Computed values

Within evGW0@r2SCAN, CuAu-ordered copper indium disulfide (space group P$\bar{4}$m2) (+1.6% biaxial strain in (001), no Poisson relaxation) is found to have a calculated lowest direct bandgap of 0.394 eV and a median energy of optical excitations of 4.494 eV. As measured, unstrained CuInS2 (chalcopyrite, I-42d) has a band gap of 1.43 eV.
Within PET-OMat-S (machine-learned potential), AlCuMg$_2$S$_4$ (space group I$\bar{4}$2m) is found to have an arithmetic mean of the Voigt and Reuss shear moduli of 25.78 GPa, a VRH-averaged elastic modulus E of 68.37 GPa, an elastic constant C$_{11}$ of 86.41 GPa, an elastic constant C$_{12}$ of 54.39 GPa, an elastic constant C$_{13}$ of 54.44 GPa and an elastic constant C$_{33}$ of 90.07 GPa.